First-principles data

Mg2Cd3S5 (R-3m); DD-r²SCANH; theoretical direct band gap: 2.545 eV
Hf$_3$Zr$_3$C (P1); r²SCAN; mass per unit volume: 9.408 g/cm³; mean nearest-neighbour (NN) spacing: 2.267 Å; a-axis length: 5.232 Å; length of lattice vector b: 5.623 Å; unit-cell edge length c: 5.657 Å; mean Hf NN distance: 2.252 Å